Calculated properties

compound  system  theory  remark  result
isolated Cr⁰–Sr⁰ atom pair  different orbitals for different spins, lowest state found  scalar-relativistic r2SCAN  -  ⟨S**2⟩ at r = 0.6 Å 0.00; ⟨S**2⟩ at r = 0.7 Å 0.00; ⟨S**2⟩ at r = 0.8 Å 0.00; ⟨S**2⟩ at r = 0.9 Å 0.00; ⟨S**2⟩ at r = 1 Å 2.00; ⟨S**2⟩ at r = 1.1 Å 2.00
amorphous In-Ga oxide (In:Ga = 1:5)  Ga atom (bonded to 5 O; 3.21 Å from the defect) at interstitial H (charge -1; as a hydroxyl; nearest metals Ga at 2.3 Å, Ga at 2.4 Å, In at 2.6 Å, Ga at 2.8 Å and Ga at 3.0 Å)  LAK on r2SCAN geometries  such values missed their lab check; a learned potential made the glass; metals trap two of the electrons, and in HSE06 such forms are almost never as stable as charge +1; the sign means little, as η is near 1  ⁷¹Ga C_Q -13.9 MHz
clean W(110)  bis(diethylamino)silane adsorbed, surface cell area 1.13 nm²  transition-state theory on optB88-vdW//r2SCAN+rVV10  not checked against measurements; crowded by its periodic images  activation energy for molecular desorption from the Arrhenius equation at 250 °C 3.38 eV; log10 of the first-order rate constant for molecular desorption in s⁻¹ at 150 °C -19.5; log10 of the first-order rate constant for molecular desorption in s⁻¹ at 250 °C -11.8; log10 of the first-order rate constant for molecular desorption in s⁻¹ at 350 °C -6.6; log10 of the first-order rate constant for molecular desorption in s⁻¹ at 450 °C -2.8
amorphous In-Ga-Zn oxide (In:Ga:Zn = 1:3:6)  Zn atom (neighbours O at 1.91, 2.04 and 2.08 Å; nearest metal Zn at 2.58 Å; 2.01 Å from the defect) with the most spin in its sphere at an O vacancy holding one H (charge 0; as H on metal; the missing O was bonded to 4 Zn; nearest metals Zn at 2.0 Å, Zn at 2.0 Å, Zn at 2.0 Å, Zn at 2.2 Å and Zn at 3.2 Å)  r²SCAN  a learned potential made the glass; it may ionize in a larger cell; this form is never the stable one in HSE06  local s spin magnetization inside the PAW sphere 0.090 electrons; on-site p spin magnetisation within the PAW radius 0.064 electrons; d contribution to the atomic spin moment inside the PAW sphere 0.002 electrons